Simulation summary

near-interfacial V_O defect with one H atom added, a-SiO2 on a-InGaZnO4 (depth in a-InGaZnO4 = 6.4 Å, relative to interface 1) was studied in DFT-HSE06 (remark: one site in one model; the defect moves or rebonds away from this site; a lower structure may be missing; the passivant doesn't stay bonded at the defect; includes a wider rearrangement of the stack; an unsure charge correction; its depth differs with its charge; not checked against measurements), where its Eb(H) referenced to H interstitial 6.0 Å inside a-InGaZnO4, bound > 0, EF = EV of a-InGaZnO4 equals -0.24 eV, its H dissociation energy to interstitial H 6.0 Å into a-InGaZnO4, EF at mid-gap of a-InGaZnO4 equals -0.24 eV and its binding energy versus interstitial H 6.0 Å into amorphous InGaZnO4, positive if bound, n-type limit with EF at the a-InGaZnO4 CBM equals -0.24 eV.